Compound	Case	Theory	ECN(Zn)	Mean bond length at Zn sites [angstrom]	ECN(Mg)	Mean bond length at Mg sites [angstrom]	ECN(Na)	Mean bond length at Na sites [angstrom]
zinc blende Zn0.67Mg0.33O with Na on 8.33% of the cation sites and compensating vacancies on 4.17% of the O sites	stress-free, one quasi-random Zn28Mg16Na4O46 cell	r2SCAN+rVV10	3.8	1.958	4.0	1.961	3.2	2.175